At the one-shot HSE06 on r2SCAN+rVV10 orbitals and geometries level, a free-standing HfO2 slab (parent phase: polar orthorhombic Pca21, orientation: (010), cation layers: 6) (polar axis c, with 2 HF taken up on each face per 26 Å² cell) (remark: not checked against measurements; the bare film is only metastable; sensitive to the arrangement of H) shows an ionisation energy minus that of the adsorbate-free film (taken from the bulk valence band edge, mean of both sides) of 0.13 eV.